Simulation summary

| crystal | symmetry | theory | result |
|---|---|---|---|
| Zr6GeTe2 | P-62m | r2SCAN | saturation magnetization 0.071 T; electron spin polarisation at ε<sub>F</sub> 21 % |
| Ni<sub>5</sub>Ir<sub>2</sub>Ga | Fmmm, orthorhombic | r2SCAN | saturation magnetization 0.52 T; electron spin polarisation at ε<sub>F</sub> -27 % |
| Ag<sub>6</sub>AuF<sub>12</sub> | P-1, triclinic | r2SCAN | saturation magnetization 0.040 T |
| CaGaNpCl<sub>6</sub> | P-31c, trigonal | r2SCAN+U | saturation magnetization 0.17 T |
| Ti<sub>5</sub>SiB<sub>2</sub> | I4/mcm, tetragonal | r2SCAN | saturation magnetization 0.45 T; electron spin polarisation at ε<sub>F</sub> -26 % |
| Fe6OF11 | Amm2 | r2SCAN+U | saturation magnetization 0.054 T |
| La<sub>5</sub>AuGa<sub>2</sub> | I4/mcm, tetragonal | r2SCAN | saturation magnetization 0.041 T; electron spin polarisation at ε<sub>F</sub> -14 % |
| GdBiV<sub>2</sub>O<sub>8</sub> | I-4m2, tetragonal | r2SCAN | saturation magnetization 0.48 T |
| V3FePd12 | P4/mmm | r2SCAN | saturation magnetization 0.30 T; electron spin polarisation at ε<sub>F</sub> 1 % |
| Rb<sub>3</sub>MnNp<sub>2</sub>Te<sub>6</sub> | C2/m, monoclinic | r2SCAN+rVV10 | saturation magnetization 0.32 T; electron spin polarisation at ε<sub>F</sub> 100 % |
| K<sub>4</sub>CuPu<sub>3</sub>O<sub>12</sub> | Im-3m, cubic | r2SCAN | saturation magnetization 0.13 T; electron spin polarisation at ε<sub>F</sub> -21 % |
| K<sub>7</sub>(O<sub>2</sub>)<sub>6</sub>Cl | R-3, rhombohedral | r2SCAN | saturation magnetization 0.20 T |